DFT results

We ran r2SCAN+rVV10 on the reaction [CHO2]* + Mo(CO)6 → [CHO2]Mo(CO)5* + CO at a full inhibitor layer of HCOOH (bound by HCOOH + NH2* → CHO2* + NH3; 4.3 per nm²), less one molecule per cell, on amorphous Si3N4 with 4.3 NH2 and 4.3 NH per nm² (1.16 nm² cell) (remark: one patch of a glass that a learned potential made; the slab has a lower form) and found that its interatomic distance between the reacting molybdenum and oxygen atoms at the transition state is 2.71 Å and its interatomic distance between the reacting molybdenum and carbon atoms at the transition state is 2.93 Å.
When the reaction [C5H9O2]* + Mo(CO)6 → [C5H9O2]Mo(CO)5* + CO at a full inhibitor layer of pivalic acid (bound by tBuCOOH + OH* → C5H9O2* + H2O; 3.6 per nm²) on amorphous Al2O3 with 7.2 OH per nm² (1.11 nm² cell) is calculated with r2SCAN+rVV10 (remark: one patch of a glass that a learned potential made; the slab has a lower form), the interatomic distance between the reacting molybdenum and oxygen atoms at the transition state is 3.26 Å and the interatomic distance between the reacting molybdenum and carbon atoms at the transition state is 3.15 Å.